crystal, symmetry, case, method, result
Zr3N, R-3c, "neutral B interstitial, 32-atom cell", DFT (LDA), electronic DOS in a window of about ±0.4 eV centered on the Fermi energy 0.790 states/eV per atom
Ti2V8GeSi5, P1, "neutral Ti on the vanadium site (site 4 of 4), 32-atom simulation cell", r2SCAN+SOC, electronic DOS in a window of about ±0.4 eV centered on the Fermi energy 0.749 states/eV per atom
YAgIn5, P4/mmm, "Ag-site Cd, 1 out of 4", r2SCAN-L, electronic DOS in a window of about ±0.4 eV centered on the Fermi energy 0.400 states/eV per atom
TaFePt2, I4/mmm, "neutral Pt-on-Fe antisite, 36-atom cell", DFT-PBEsol, electronic DOS in a window of about ±0.4 eV centered on the Fermi energy 0.597 states/eV per atom; spin polarisation in the vicinity of the Fermi level -43.03 %; M_tot per cell 17.7 μ_B; max. atomic spin moment ms 2.290 μ_B
La6Sn2NO, Fm-3m, "N-site C, 1 out of 4", r2SCAN+SOC, electronic DOS in a window of about ±0.4 eV centered on the Fermi energy 0.699 states/eV per atom
Ir2AuSi2, I4/mmm, "Si-site Sb, 1 out of 18", DFT-PBEsol, electronic DOS in a window of about ±0.4 eV centered on the Fermi energy 0.203 states/eV per atom
La2Ir4InGa3, P-4m2, "Ru substituting for Ir (site 1 of 3), 12.5% Ru", DFT-PBEsol, electronic DOS in a window of about ±0.4 eV centered on the Fermi energy 0.521 states/eV per atom
CuGa4AlO8, F-43m, "neutral O vacancy (next to 1 Al and 3 Ga), 28-atom simulation cell", DFT (LDA), electronic DOS in a window of about ±0.4 eV centered on the Fermi energy 0.271 states/eV per atom
Ta2Se, P4/nmm, "Se-site N, 1 out of 8", r2SCAN+rVV10, electronic DOS in a window of about ±0.4 eV centered on the Fermi energy 0.463 states/eV per atom
Sc5CSe4, I4/m, "neutral Sc vacancy (6-fold site), 30-atom cell", BEEF-vdW, electronic DOS in a window of about ±0.4 eV centered on the Fermi energy 0.455 states/eV per atom
Hf6C3N2O, P-1, -, DFT (r2SCAN), electronic DOS in a window of about ±0.4 eV centered on the Fermi energy 0.220 states/eV per atom
ZrIrPt2, P4/mmm, -, r2SCAN+rVV10, electronic DOS in a window of about ±0.4 eV centered on the Fermi energy 0.511 states/eV per atom